Computed values

r²SCAN gives an O atom (bonded to 3 In and 1 Zn at 2.11 to 2.19 Å) in amorphous mixed oxide of indium, gallium and zinc in the atomic proportions 4:1:1 (defect-free, melt-quenched sample 3) (remark: such values missed their lab check; a learned potential made the glass) a ¹⁷O quadrupolar coupling constant C_Q of 1.05 MHz and an asymmetry η$_Q$ of the quadrupole coupling tensor of 0.72.
CCSD(T)//ωB97X-D3(BJ) gives the V(OH)$_2$⁺ + OH + 2e⁻ channel in electron ionization of gas-phase V(OH)$_3$ (remark: not checked against measurements) a 0 K thermochemical threshold energy of 11.64 eV.
HSE06 on r²SCAN geometries gives an In atom (bonded to 5 O; 3.50 Å from the defect) at an O vacancy holding two H (charge 0; as two H on metals; the missing O was bonded to 1 In, 1 Ga and 1 Zn; nearest metals Ga at 1.8 Å, Zn at 2.2 Å, In at 2.3 Å, Zn at 2.8 Å and Ga at 3.6 Å) in amorphous form of InGaZnO$_4$ (remark: such values missed their lab check, which had only other elements; a learned potential made the glass; includes a lasting rearrangement of the glass) a ¹¹⁵In nuclear quadrupole coupling constant (C_Q) of 224 MHz.
ωB97M-V//ωB97X-D3(BJ) predicts that the gas-phase dissociation InCl2(NEtMe) → InCl(NEtMe) + Cl (remark: not checked against measurements) has a bond dissociation energy (BDE) at 0 K of 3.74 eV.
ωB97X-D3(BJ) predicts that gaseous CrO2F2⁻ (doublet, anion of: difluorodioxochromium) has a ZPVE of 0.296 eV, a harmonic frequency of the softest vibrational mode of 205 cm^-1 and a highest harmonic vibrational frequency of 1057 cm^-1.
transition-state theory on r²SCAN+rVV10 (no better than guessing on published processes) predicts that the initial uptake of (cyclopentadienyl)tris(dimethylamido)hafnium after the inhibitor 1,3-dimethylimidazol-2-ylidene (100 Pa; a full layer wherever it stays) on bare Cu(111) versus amorphous HfO2 with 6.7 OH per nm² (precursor at 10 Pa) (remark: this method missed its lab check on sticking probabilities; first steps on ideal surfaces, not a film's selectivity; one patch of a glass that a learned potential made; this approach missed its lab check on selectivity; uptake on Cu(111) is rough) has a lg of the substrate-to-substrate uptake rate ratio, Cu(111) divided by HfO$_2$, T = 150 °C of -17.0, a lg of the substrate-to-substrate uptake rate ratio, Cu(111) divided by HfO$_2$, T = 250 °C of -15.4 and a lg of the substrate-to-substrate uptake rate ratio, Cu(111) divided by HfO$_2$, T = 350 °C of -13.9.
r²SCAN gives vacancy-mediated Cl diffusion on the O sublattice in bixbyite In$_2$O$_3$ (path: the lowest for long-range travel, charge +3) (remark: a rival form or path lies close; not checked against measurements) a ΔP$_{min}$, lowest principal value of the transition-state elastic dipole tensor less the orientational average of the ground-state one (P > 0 for expansion) of -2.7 eV, a ΔP$_2$ (ΔP$_1$ ≤ ΔP$_2$ ≤ ΔP$_3$), principal values of the saddle-point elastic dipole minus the orientation-averaged ground-state dipole, positive = expansive of 6.6 eV and a maximum eigenvalue of the elastic dipole difference P$_{saddle}$ − ⟨P$_{gs}$⟩, with ⟨ ⟩ the average over orientations (positive = expansive) of 15.1 eV.
LAK + Boltzmann transport with a constant mean free path gives tetragonal MgGa (I4$_1$/a, #88) (r2SCAN lattice parameters and atomic positions) (remark: the same calculation in r2SCAN missed its lab check) an apparent Hall density at T = 295 K based on the magnitude of the average R$_H$ of 3.39 ×10²² cm⁻³ and a μ$_{Hall}$/ℓ (T = 295 K, MFP ℓ in nm) of 1.13 cm²/(V s).
scalar-relativistic r²SCAN gives a two-atom system of uncharged Nb and Te in free space (lowest state identified, atoms colliding head-on, vs. initial relative kinetic energy) (remark: not checked against measurements) a minimum internuclear distance at a collision energy of 1 eV of 1.965 Å, a minimum internuclear distance at a collision energy of 3 eV of 1.899 Å, a minimum internuclear distance at a collision energy of 10 eV of 1.748 Å, a minimum internuclear distance at a collision energy of 30 eV of 1.534 Å, a minimum internuclear distance at a collision energy of 100 eV of 1.236 Å and a minimum internuclear distance at a collision energy of 300 eV of 0.959 Å.
harmonic transition-state theory on optB88-vdW//rev-vdW-DF2 gives the reaction CF2C(O)CC(CF3)O* → CF3C(O)CC(CF)O* + F* on Cu(111) (remark: the same calculation in rev-vdW-DF2 missed its lab check on barriers) a log10(k$_1$/s⁻¹), forward step, T = 200 °C of 5.6, a log10(k$_1$/s⁻¹), forward step, T = 300 °C of 7.0, a log10(k$_1$/s⁻¹), forward step, T = 400 °C of 7.9 and a log10 of the site-normalized backward rate constant in s⁻¹ at unit coverages, 300 °C of 6.3.
RPBE//rev-vdW-DF2 gives Ni(cyclo[C(CHCH3)CHCHCHCH]) adsorbed on Ni-terminated δ-Ni2Si(100) (axes b < a < c) (remark: the same calculation in rev-vdW-DF2 missed its lab check) a formation energy referenced to solid Ni and gas-phase CH$_4$ and H$_2$ of 7.35 eV.
GGA-PBEsol gives layered hexagonal (held flat) AlN with Sc on 33.3% of the cation sites (clamped to the wurtzite phase's (0001) plane at -3% biaxial strain, one quasi-random Al32Sc16N48 cell) (remark: not checked against measurements) a lattice parameter a of 3.170 Å and a c-axis lattice constant of 4.607 Å.
ωB97X-D3(BJ) predicts that the Hf(CH$_3$O)$_3$(CH$_3$)···Al(CH$_3$O)(CH$_3$)$_2$ product complex formed by gas-phase ligand exchange between Hf(CH$_3$O)$_4$ and Al(CH$_3$)$_3$ (singlet state) has an Al-O bond distance (bond that forms during the reaction) of 1.83 Å and an Al-O MBO (bond formed on reaction) of 0.62.
ωB97M-V//ωB97X-D3(BJ) predicts that the gas-phase dissociation InHBr⁺ → InH + Br⁺ (remark: not checked against measurements) has a dissociation energy (T = 0 K) of 6.62 eV.
r²SCAN ΔSCF on r²SCAN+rVV10 geometries predicts that a Cl atom (bonded to Al; one of 3 alike) of intact adsorbed AlCl3 on Si(100)-(2×1), with one Cl on each dimer atom (coverage 0.85 per nm²) (remark: its lab check passed, but had no case like this) has a Cl 2p3/2 BE (vs. E$_{vac}$ of the adsorbate-free surface, one-point calibration to experiment) of 204.15 eV.
detailed balance with unit sticking on optB88-vdW//rev-vdW-DF2 predicts that MoO2Cl2 adsorbed on Mo(110) (remark: the same calculation in rev-vdW-DF2 missed its lab check on binding energies) has a log10 of the desorption rate constant in s⁻¹ at 200 °C of -33.9, a log10 of the desorption rate constant in s⁻¹ at 300 °C of -24.9 and a log10 of the desorption rate constant in s⁻¹ at 400 °C of -18.6.
optB88-vdW//rev-vdW-DF2 gives the reaction Ru(Me-amd)2(CO)2* → Ru(Me-amd)2(CO)* + CO* on Ru(0001) precovered with 12.6 Si per nm² (1.59 nm² cell, Me-amd: N,N'-dimethylacetamidinate) (remark: the same calculation in rev-vdW-DF2 missed its lab check on clean surfaces' barriers; the layer has a lower arrangement that the search missed; the surface itself rearranges; the layer rearranges into a lower form than its reference; the search may have missed a lower arrangement of the layer; DFT didn't follow the whole path; it binds differently on the clean surface) a transition-state energy relative to that on the clean surface, both referenced to the gas phase of 2.54 eV.
optB88-vdW//rev-vdW-DF2 gives atomic Cu adsorbed on Al-terminated θ-CuAl2(001) precovered with 6.8 CH3 per nm² (1.46 nm² cell) (remark: the same calculation in rev-vdW-DF2 missed its lab check on clean surfaces; the surface itself rearranges; the layer rearranges into a higher form than its reference, and a lower one may exist; an adsorbed atom has sunk below the surface) a formation energy with solid elemental Cu as reference of -0.01 eV and a coverage-induced change in adsorption energy from the clean surface (positive if weaker) of -0.37 eV.
rev-vdW-DF2 on r²SCAN+rVV10 geometries gives one CO molecule in low-density a-SiO$_2$ (at one supercell's bottleneck, ringed by 8 Si and 8 O atoms and centred 2.4 Å from the nearest atom of the empty host, with a closest C–O contact of 2.61 Å) (remark: not checked against measurements; the glass is a bond-switching model) an energy barrier for permeation from the gas phase to the highest saddle point on the most favourable path through the glass of 0.55 eV and an activation energy for diffusion, from the most stable site to the top of the easiest path through the glass of 0.78 eV.
PBEsol ΔSCF on r²SCAN+rVV10 geometries predicts that an N atom (in C9H17HfN2; bonded to 2 C and Hf, and to Hf of the surface; one of 2 alike) of the adsorbed product of the step O-H* + HfCp(NMe2)3 → O-Hf(C5H5)(NMe2)2* + HNMe2 on hydroxylated monoclinic HfO2(-111), with 2.3 terminal OH and 2.3 bridging OH per nm² (coverage 0.76 per nm²) (remark: not checked against measurements; the product may have lower forms) has a N 1s core-level shift relative to N bonded to 2 C and one Hf in gas-phase CpHf(NMe2)3 of 0.03 eV.
RPBE ΔSCF on r²SCAN+rVV10 geometries predicts that an O atom (bonded to 2 O, and to Ti of the surface) of intact adsorbed O3 on TiN(111) slab capped by a complete O plane in place of the next N plane, with one O–H bond per three capping O atoms (coverage 1.08 × 10¹⁴ cm⁻²) (remark: not checked against measurements; an idealized termination; at best metastable, as a reacted form is lower; a bond of the surface opens) has a core-level O 1s binding-energy shift (relative to O bonded to 2 O in gaseous O3, after adding the adsorbate-free surface's work function) of -9.73 eV.
r²SCAN+rVV10 predicts that wz-AlN with a cation-site Dy concentration of 4.17% (stress-free, Al$_{46}$Dy$_2$N$_{48}$ SQS supercell, one configuration) has an average AIM (Bader) charge of Al of 2.50 e, an average AIM (Bader) charge of Dy of 1.87 e and an average AIM (Bader) charge of N of -2.47 e.
GGA-PBEsol gives randomly distributed N vacancies in tetragonal W$_2$N (I4$_1$/amd, #141) (N-site fraction 36%, overall site fraction 12.0/100) a d$_{min}$(N–N) of 2.71 Å, a shortest N–W distance of 2.04 Å and a d$_{min}$(W–W) of 2.64 Å.
ωB97M-V//ωB97X-D3(BJ) gives gaseous RuCpMe⁻ (doublet, anion of: (cyclopentadienyl)(methyl)ruthenium) (remark: a ground state's spin is unsure) an electronic energy difference E(quartet) − E(doublet) of 0.05 eV.